Simulation summary

| Crystal | System | Method | Remark | Result |
|---|---|---|---|---|
| reaction CCCC* → 2 C2* on Ni-terminated δ-Ni2Si(100) (axes b < a < c) | - | harmonic transition-state theory on RPBE//rev-vdW-DF2 | - | log10(k_f/s⁻¹) at 200 °C -2.4; log10(k_f/s⁻¹) at 300 °C 0.1; log10(k_f/s⁻¹) at 400 °C 1.9; log10 of the site-normalized backward rate constant in s⁻¹ at unit coverages, 300 °C -1.4 |
| the reaction SiFCH3* → CH3* + SiF* on Si-terminated TaSi2(10-12) | - | harmonic transition-state theory on RPBE//rev-vdW-DF2 | the barrier may be too low, as DFT didn't follow the whole path | log10(k_f/s⁻¹) at 200 °C -0.2; log10(k_f/s⁻¹) at 300 °C 1.9; log10(k_f/s⁻¹) at 400 °C 3.4; log10 of the site-normalized backward rate constant in s⁻¹ at unit coverages, 300 °C 2.0 |
| conversion of adsorbed CH3C and adsorbed oxygen into adsorbed CH2C and adsorbed OH on Ru(10-15) | - | harmonic transition-state theory on RPBE//rev-vdW-DF2 | - | base-10 logarithm of the per-site forward rate constant in s⁻¹ at 200 °C and unit coverages 0.1; base-10 logarithm of the per-site forward rate constant in s⁻¹ at 300 °C and unit coverages 2.2; base-10 logarithm of the per-site forward rate constant in s⁻¹ at 400 °C and unit coverages 3.6; log10 of the site-normalized backward rate constant in s⁻¹ at unit coverages, 300 °C 2.4 |
| Mo(NH)F5* dissociation to Mo(NH)F4* and F* on the Mo/N termination of β-Mo2N(001) | - | harmonic transition-state theory on optB88-vdW//rev-vdW-DF2 | the same calculation in rev-vdW-DF2 missed its lab check on barriers | log10(k_f/s⁻¹) at 200 °C 8.3; log10(k_f/s⁻¹) at 300 °C 8.9; log10(k_f/s⁻¹) at 400 °C 9.3; log10 of the site-normalized backward rate constant in s⁻¹ at unit coverages, 300 °C -9.1 |
| elementary step SiHI3* → SiI3* + H* on the Ru/Si-terminated (110) surface of RuSi in the CsCl structure type | - | harmonic transition-state theory on rev-vdW-DF2 | this method missed its lab check on barriers; the path may rise further; it probably has a faster way to split; only an estimate, as no saddle converged | log10(k_f/s⁻¹) at 200 °C 11.1; log10(k_f/s⁻¹) at 300 °C 11.4; log10(k_f/s⁻¹) at 400 °C 11.6; log10 of the site-normalized backward rate constant in s⁻¹ at unit coverages, 300 °C -2.5; log₁₀ of the surface reaction probability per collision from the gas phase at 300 °C 0.0 |
| reaction Ti(CH3CH(CH3)O)4(NH)* → Ti(CH3CH(CH3)O)3(NH)* + CH3CH(CH3)O* on N/Ti-terminated TiN(100) | - | harmonic transition-state theory on rev-vdW-DF2 | this method missed its lab check on barriers | log10(k_f/s⁻¹) at 200 °C 2.4; log10(k_f/s⁻¹) at 300 °C 4.2; log10(k_f/s⁻¹) at 400 °C 5.5; log10 of the site-normalized backward rate constant in s⁻¹ at unit coverages, 300 °C 3.7 |
| conversion of adsorbed CH3OH and adsorbed oxygen into adsorbed CH3O and adsorbed OH on W(110) | - | harmonic transition-state theory on rev-vdW-DF2 | this method missed its lab check on barriers; a lower minimum lies just before the saddle | base-10 logarithm of the per-site forward rate constant in s⁻¹ at 200 °C and unit coverages 10.1; base-10 logarithm of the per-site forward rate constant in s⁻¹ at 300 °C and unit coverages 10.5; base-10 logarithm of the per-site forward rate constant in s⁻¹ at 400 °C and unit coverages 10.7 |
| the reaction CH3CO* → CH3* + CO* on Pt(111) | - | harmonic transition-state theory on rev-vdW-DF2 | this method missed its lab check on barriers | log10(k_f/s⁻¹) at 200 °C -0.4; log10(k_f/s⁻¹) at 300 °C 2.0; log10(k_f/s⁻¹) at 400 °C 3.7; log10 of the site-normalized backward rate constant in s⁻¹ at unit coverages, 300 °C -4.0 |
| CHCHCHCHC* dissociation to CHCHCHCH* + C* over the Si-terminated C54-TiSi2(111) slab | - | harmonic transition-state theory on RPBE//rev-vdW-DF2 | the surface itself rearranges | log10(k_f/s⁻¹) at 200 °C -0.8; log10(k_f/s⁻¹) at 300 °C 1.5; log10(k_f/s⁻¹) at 400 °C 3.1; log10 of the site-normalized backward rate constant in s⁻¹ at unit coverages, 300 °C 7.8 |
| loss of one H atom from adsorbed (CH3)3CNH2 to the surface, forming (CH3)3CNH* and H*, on Si-terminated MoSi2(112) in the tetragonal phase | - | harmonic transition-state theory on rev-vdW-DF2 | this method missed its lab check on barriers | log10(k_f/s⁻¹) at 200 °C 4.3; log10(k_f/s⁻¹) at 300 °C 5.8; log10(k_f/s⁻¹) at 400 °C 6.9; log10 of the site-normalized backward rate constant in s⁻¹ at unit coverages, 300 °C 1.2; log₁₀ of the surface reaction probability per collision from the gas phase at 300 °C -0.4 |
| reaction AlCpCl* → AlCl* + (Cp)* on Al-terminated γ-TiAl(110) | - | harmonic transition-state theory on rev-vdW-DF2 | this method missed its lab check on barriers; the saddle has no imaginary mode on a rigid slab | log10(k_f/s⁻¹) at 200 °C 8.4; log10(k_f/s⁻¹) at 300 °C 9.1; log10(k_f/s⁻¹) at 400 °C 9.7; log10 of the site-normalized backward rate constant in s⁻¹ at unit coverages, 300 °C 10.6 |
| splitting of adsorbed CH3CHC into adsorbed CH2CHC and one hydrogen adatom on the nitrogen-terminated (10-11) plane of epsilon-phase TaN | - | harmonic transition-state theory on optB88-vdW//rev-vdW-DF2 | the same calculation in rev-vdW-DF2 missed its lab check on barriers | log10(k_f/s⁻¹) at 200 °C 5.4; log10(k_f/s⁻¹) at 300 °C 6.6; log10(k_f/s⁻¹) at 400 °C 7.4; log10 of the site-normalized backward rate constant in s⁻¹ at unit coverages, 300 °C 0.8 |
| cyclo[CCHCHCHCH](ad) → CHCHCHCHC(ad) on PtSi(011) (Si-terminated, axes b < a < c) | - | harmonic transition-state theory on r2SCAN+rVV10//rev-vdW-DF2 | the same calculation in rev-vdW-DF2 missed its lab check on barriers | log10(k_f/s⁻¹) at 200 °C -9.0; log10(k_f/s⁻¹) at 300 °C -5.1; log10(k_f/s⁻¹) at 400 °C -2.2 |
| MoCl2* → MoCl* + Cl* on Mo(110) | - | harmonic transition-state theory on RPBE//rev-vdW-DF2 | - | log10(k_f/s⁻¹) at 200 °C 7.7; log10(k_f/s⁻¹) at 300 °C 8.6; log10(k_f/s⁻¹) at 400 °C 9.2; log10 of the site-normalized backward rate constant in s⁻¹ at unit coverages, 300 °C 9.5 |
| surface reaction Al(C2H5)3(ads) + RhCl3(ads) → Al(C2H5)3Cl(ads) + RhCl2(ads) on Al/Rh-terminated RhAl(110) | - | harmonic transition-state theory on r2SCAN+rVV10//rev-vdW-DF2 | the same calculation in rev-vdW-DF2 missed its lab check on barriers; only an estimate, as no saddle converged | base-10 logarithm of the per-site forward rate constant in s⁻¹ at 200 °C and unit coverages 4.5; base-10 logarithm of the per-site forward rate constant in s⁻¹ at 300 °C and unit coverages 5.6; base-10 logarithm of the per-site forward rate constant in s⁻¹ at 400 °C and unit coverages 6.4; log10 of the site-normalized backward rate constant in s⁻¹ at unit coverages, 300 °C 3.8 |
| reaction between adsorbed IrCl and adsorbed H giving adsorbed Ir and adsorbed HCl on Si-terminated IrSi(011) (indexed with b < a < c) | - | harmonic transition-state theory on RPBE//rev-vdW-DF2 | only an estimate, as no saddle converged | base-10 logarithm of the per-site forward rate constant in s⁻¹ at 200 °C and unit coverages -3.6; base-10 logarithm of the per-site forward rate constant in s⁻¹ at 300 °C and unit coverages -0.7; base-10 logarithm of the per-site forward rate constant in s⁻¹ at 400 °C and unit coverages 1.3; log10 of the site-normalized backward rate constant in s⁻¹ at unit coverages, 300 °C 10.0 |
| the reaction Rh(acac)* → Rh* + acac* on Si-terminated MnP-type RhSi(011) (axes b < a < c) | acac: acetylacetonate | harmonic transition-state theory on RPBE//rev-vdW-DF2 | the saddle is mainly another motion than the bond's breaking | log10(k_f/s⁻¹) at 200 °C 1.6; log10(k_f/s⁻¹) at 300 °C 3.5; log10(k_f/s⁻¹) at 400 °C 4.9; log10 of the site-normalized backward rate constant in s⁻¹ at unit coverages, 300 °C 13.1 |
| conversion of adsorbed Ir(CH2CHCH2)(CO)3 and adsorbed oxygen into adsorbed Ir(CH2CCH2)(CO)3 and adsorbed OH on Ir(111) | - | harmonic transition-state theory on RPBE//rev-vdW-DF2 | a bond is so stretched that an adsorbate may be little more than its pieces; a ligand is bound by another atom than usual; the barrier may be far too high, as the path may not begin at the reactant's lowest pose | base-10 logarithm of the per-site forward rate constant in s⁻¹ at 200 °C and unit coverages -3.3; base-10 logarithm of the per-site forward rate constant in s⁻¹ at 300 °C and unit coverages -0.4; base-10 logarithm of the per-site forward rate constant in s⁻¹ at 400 °C and unit coverages 1.7 |
| CH3C(CH3)NH2* → CH3C(CH2)NH2* + H* on Rh(111) | - | harmonic transition-state theory on rev-vdW-DF2 | this method missed its lab check on barriers | log10(k_f/s⁻¹) at 200 °C 8.1; log10(k_f/s⁻¹) at 300 °C 9.0; log10(k_f/s⁻¹) at 400 °C 9.6; log10 of the site-normalized backward rate constant in s⁻¹ at unit coverages, 300 °C 6.2 |
| the reaction Al(N(CH3)2)(EtCp)* → Al(N(CH3)2)* + (EtCp)* on Al/Ni-terminated NiAl(110) | - | harmonic transition-state theory on r2SCAN+rVV10//rev-vdW-DF2 | the same calculation in rev-vdW-DF2 missed its lab check on barriers; no saddle, as the path falls straight to the products | log10(k_f/s⁻¹) at 200 °C 3.1; log10(k_f/s⁻¹) at 300 °C 4.9; log10(k_f/s⁻¹) at 400 °C 6.2; log10 of the site-normalized backward rate constant in s⁻¹ at unit coverages, 300 °C 8.3 |
| reaction NbCp(CO)* → Nb(Cp)* + CO* on Si-terminated NbSi2(10-12) | - | harmonic transition-state theory on r2SCAN+rVV10//rev-vdW-DF2 | the same calculation in rev-vdW-DF2 missed its lab check on barriers; the surface itself rearranges; no saddle, as the path falls straight to the products | log10(k_f/s⁻¹) at 200 °C 10.3; log10(k_f/s⁻¹) at 300 °C 10.9; log10(k_f/s⁻¹) at 400 °C 11.3 |
| the reaction Al(C2H5)2F* → Al(C2H5)2* + F* on Al/Co-terminated CoAl(110) | - | harmonic transition-state theory on rev-vdW-DF2 | this method missed its lab check on barriers; further bonds break past the saddle | log10(k_f/s⁻¹) at 200 °C 6.6; log10(k_f/s⁻¹) at 300 °C 7.8; log10(k_f/s⁻¹) at 400 °C 8.7; log10 of the site-normalized backward rate constant in s⁻¹ at unit coverages, 300 °C 12.5; log₁₀ of the surface reaction probability per collision from the gas phase at 300 °C 0.0 |
| SiHI(a) → SiH(a) + I(a) on NiSi(111)-Ni/Si | - | harmonic transition-state theory on optB88-vdW//rev-vdW-DF2 | the same calculation in rev-vdW-DF2 missed its lab check on barriers | log10(k_f/s⁻¹) at 200 °C 8.6; log10(k_f/s⁻¹) at 300 °C 9.3; log10(k_f/s⁻¹) at 400 °C 9.8; log10 of the site-normalized backward rate constant in s⁻¹ at unit coverages, 300 °C 2.2 |
| reaction of adsorbed MoO2Cl2 with adsorbed H to form adsorbed MoO2Cl and adsorbed HCl on the Si-terminated (110) facet of Mo5Si3 | - | harmonic transition-state theory on r2SCAN+rVV10//rev-vdW-DF2 | the same calculation in rev-vdW-DF2 missed its lab check on barriers | base-10 logarithm of the per-site forward rate constant in s⁻¹ at 200 °C and unit coverages -2.1; base-10 logarithm of the per-site forward rate constant in s⁻¹ at 300 °C and unit coverages 1.0; base-10 logarithm of the per-site forward rate constant in s⁻¹ at 400 °C and unit coverages 3.1; log10 of the site-normalized backward rate constant in s⁻¹ at unit coverages, 300 °C 10.0 |
| the reaction CH2CC* → CHCC* + H* on Al/Sc-terminated Al3Sc(111) | - | harmonic transition-state theory on RPBE//rev-vdW-DF2 | - | log10(k_f/s⁻¹) at 200 °C 7.3; log10(k_f/s⁻¹) at 300 °C 8.2; log10(k_f/s⁻¹) at 400 °C 8.8; log10 of the site-normalized backward rate constant in s⁻¹ at unit coverages, 300 °C 5.8 |
| splitting of CH2OH* into CH2* + OH* on the mixed cobalt/silicon-terminated CoSi(100) surface | - | harmonic transition-state theory on RPBE//rev-vdW-DF2 | - | log10(k_f/s⁻¹) at 200 °C 11.9; log10(k_f/s⁻¹) at 300 °C 12.2; log10(k_f/s⁻¹) at 400 °C 12.3; log10 of the site-normalized backward rate constant in s⁻¹ at unit coverages, 300 °C 2.9 |
| BCl* dissociation to B* and Cl* on the Co(0001) surface | - | harmonic transition-state theory on optB88-vdW//rev-vdW-DF2 | the same calculation in rev-vdW-DF2 missed its lab check on barriers | log10(k_f/s⁻¹) at 200 °C 1.6; log10(k_f/s⁻¹) at 300 °C 3.5; log10(k_f/s⁻¹) at 400 °C 4.8; log10 of the site-normalized backward rate constant in s⁻¹ at unit coverages, 300 °C 6.4 |
| Al(C2H5)Cl(ads) → Al(C2H5)(ads) + Cl(ads) on Al-terminated RuAl(100) | - | harmonic transition-state theory on RPBE//rev-vdW-DF2 | - | log10(k_f/s⁻¹) at 200 °C 7.3; log10(k_f/s⁻¹) at 300 °C 8.3; log10(k_f/s⁻¹) at 400 °C 9.0; log10 of the site-normalized backward rate constant in s⁻¹ at unit coverages, 300 °C 11.1 |
| reaction Ni(dmap)2* + H* → Ni(dmap)* + Hdmap* on Ni(111) | Hdmap: 1-dimethylamino-2-propanol, dmap: 1-dimethylamino-2-propoxide | harmonic transition-state theory on rev-vdW-DF2 | this method missed its lab check on barriers; the saddle is only one stage's, and another may be higher; DFT didn't follow the whole path | base-10 logarithm of the per-site forward rate constant in s⁻¹ at 200 °C and unit coverages 4.1; base-10 logarithm of the per-site forward rate constant in s⁻¹ at 300 °C and unit coverages 5.8; base-10 logarithm of the per-site forward rate constant in s⁻¹ at 400 °C and unit coverages 7.0; log10 of the site-normalized backward rate constant in s⁻¹ at unit coverages, 300 °C 8.8 |